Simulation summary

Formula  System  Functional  Remark  Core-level Zn 2p binding-energy shift (relative to its element's mean in the defect-free film) [eV]
a-InGaZnO<sub>4</sub>  Zn atom (neighbours O at 2.08, 2.13, 2.15 and 2.15 Å; H at 1.58 Å; nearest metal Zn at 2.73 Å; 1.58 Å from the defect) at an O vacancy holding one H (charge -1; as H on metal; the missing O was bonded to 1 In and 3 Zn; nearest metals In at 1.4 Å, Zn at 2.2 Å, Zn at 2.4 Å, Zn at 3.0 Å and In at 3.2 Å)  HSE06 ΔSCF on r²SCAN geometries  not checked against measurements; a learned potential made the glass; metals trap two of the electrons, and in HSE06 such forms are almost never as stable as charge +1; includes a lasting rearrangement of the glass; without the cell's charged background, about 0.2 eV higher per unit of positive charge  0.12